Computed values

Rh_Ir in Ca₂IrInN (space group P4/mmm) (1 of 6 replaced) was studied in MACE-MPA-0 (machine-learned potential), where its substitutional energy equals 0.0 eV. Sn_Ge in Ba₄Zn₃Ge (space group Pmm2) (1 of 4 replaced) was studied in vdW-DF2 (remark: doubtful: it includes the strain energy of another functional's geometry), where its substitutional energy equals -0.2 eV. Within LDA, Te substituting for S (next to 5 Ag) in Ba2LaAg5S6 (space group C2/m) (1 in 12) (remark: doubtful: it includes the strain energy of another functional's geometry) is found to have a substitutional energy of 0.8 eV. Within HSE06, Ge substituting for Ga in BiGaTeO6 (space group P312) (1 in 6) (remark: doubtful: it includes the strain energy of another functional's geometry) is found to have a substitutional energy of 2.6 eV. Ru substituting for Ga (site 2 of 2) in CaGa4O7 (space group C2/c) (1 in 16) was studied in BEEF-vdW (remark: doubtful: it includes the strain energy of another functional's geometry), where its substitutional energy equals 5.0 eV. Within PBEsol, Cr_Mo in HfMoO₄ (space group I4₁/amd) (1 of 4 replaced) is found to have a substitutional energy of 0.4 eV. Within HSE06, Pt_Pd (5-fold site) in La₂Pd₃ZnSn₄ (space group C222) (1 of 9 replaced) is found to have a substitutional energy of -0.3 eV. Zn_Ga (site 3 of 4) in InGa₄P₄As (space group Cm) (1 of 12 replaced) was studied in r2SCAN+rVV10, where its substitutional energy equals 1.0 eV. Within PET-OMat-S (machine-learned potential), Nb_Ta in TaIr₂ (space group Pnma) (1 of 8 replaced) is found to have a substitutional energy of 0.3 eV. Ta_Sn in Ti₃Sn (space group Pm-3m) (1 of 8 replaced) was studied in r²SCAN, where its substitutional energy equals 1.2 eV. Zr_Hf (site 2 of 2) in Hf₃N₄ (space group C2/m) (1 of 12 replaced) was studied in HSE06 (remark: doubtful: it includes the strain energy of another functional's geometry), where its substitutional energy equals 0.3 eV. Co_Mn in VMnAl₂ (space group P4/mmm) (1 of 8 replaced) was studied in r²SCAN (remark: doubtful: it includes the strain energy of another functional's geometry), where its substitutional energy equals 0.1 eV. Within r2SCAN+rVV10, Fe_Pt in Ir₃Pt (space group P4/mmm) (1 of 8 replaced) is found to have a substitutional energy of -0.7 eV. Within PBEsol, P_Al in chalcopyrite CuAlS₂ (1 of 8 replaced) is found to have a substitutional energy of 3.8 eV. Within HSE06, H substituting for O (site 1 of 3) in Sr2Zr3O8 (space group C2/m) (1 in 16) is found to have a substitutional energy of 5.9 eV. Within optB88-vdW, Al_Zn (next to 10 Zn) in MgHfZn₁₁ (space group P-1) (1 of 22 replaced) (remark: doubtful: it includes the strain energy of another functional's geometry) is found to have a substitutional energy of 0.1 eV. Within OFR2, Si_Al (site 2 of 4) in Hf₃NbAl₈ (space group Cm) (1 of 24 replaced) (remark: doubtful: it includes the strain energy of another functional's geometry) is found to have a substitutional energy of 0.5 eV. Within HSE06, Pt_Zn in chalcopyrite ZnSiAs₂ (1 of 10 replaced) is found to have a substitutional energy of 1.0 eV. Ti_V in CaV₂O₆ (space group C2/m) (1 of 6 replaced) was studied in r²SCAN (remark: doubtful: it includes the strain energy of another functional's geometry), where its substitutional energy equals 0.7 eV. Rh substituting for Ge (site 2 of 2) in Ge3N4 (space group P31c) (1 in 12) was studied in r²SCAN, where its substitutional energy equals 4.3 eV. Bi_Sn in Sn₂GeS₂Se₄ (space group C2/m) (1 of 6 replaced) was studied in LDA (remark: doubtful: it includes the strain energy of another functional's geometry), where its substitutional energy equals 1.1 eV. Zn_Mg in MgGeAs₂ (space group I-42d) (1 of 8 replaced) was studied in r²SCAN, where its substitutional energy equals 0.7 eV. Ca_La (site 2 of 2) in La₅GaTe₈ (space group I-4) (1 of 10 replaced) was studied in MACE-MPA-0 (machine-learned potential), where its substitutional energy equals 0.7 eV. Si_Sb in SnSb₃ (space group R-3m) (1 of 24 replaced) was studied in r²SCAN, where its substitutional energy equals 0.9 eV.